Simulation summary

1. 1L-NbOBr2 in the NbOI2-type phase, at +4% strain along the halogen-bridged axis with the other axis held, uniform polarization reversal at fixed lattice, s is the path length over all atoms: r2SCAN+rVV10 (remark: not checked against measurements) energy relative to the start at s = 0.04 Å 2.4 meV per 8-atom cell, energy relative to the start at s = 0.08 Å 8.8 meV per 8-atom cell, energy relative to the start at s = 0.12 Å 13.8 meV per 8-atom cell, energy relative to the start at s = 0.17 Å 9.0 meV per 8-atom cell, energy relative to the start at s = 0.22 Å 5.1 meV per 8-atom cell